Calculated properties

With vdW-DF3-opt2, we obtain for C4H7I2NTe2 (Cc) (remark: doubtful) a conduction-band effective mass of 1.90 m₀.
Calculations on CdHgZn2S4 (Aem2) with PBEsol+D3(BJ) yield a conduction-band effective mass of 0.10 m₀.
With GLLB-SC, we obtain for Ga5Al3Te3Se5 (P3m1) a conduction-band effective mass of 0.22 m₀.
With r2SCAN+D3(BJ), we obtain for CBrN (R3m, no. 160) (remark: doubtful) a conduction-band effective mass of 1.18 m₀.
Calculations on Hg3SbI3 (Pm, no. 6) with DFT (LDA) (remark: doubtful: the gap is so narrow that the bands may be inverted) yield a conduction-band effective mass of 0.04 m₀.
Calculations on Sn3O4 (P2_1/c, no. 14) (-0.75% [001] uniaxial strain) with LAK yield a conduction-band effective mass of 0.52 m₀.
With hybrid DFT (HSE06), we obtain for TlTaF6 (R-3, no. 148) (remark: doubtful: it relaxed to a cell whose proportions differ from the given one's by over 8%) a conduction-band effective mass of 2.75 m₀.
Calculations on C12H12N2Te2 (P-1, no. 2) with r2SCAN+rVV10 yield a conduction-band effective mass of 1.21 m₀.